Computed values

Crystal & Space group & System & Functional & Lowest two-atom swap energy from a machine-learned potential (MLIP-relaxed cells, no DFT relaxation) [eV] & Lowest alternative site-ordering energy with the crystal as zero, by MLIP on cells optimised with the MLIP and not DFT (smallest cells, or any cell when clearly below zero) [meV per atom] \\
\hline
Sc3TiN4 & Cmmm & pair: Sc Ti & a learned potential & -0.05 & -3 \\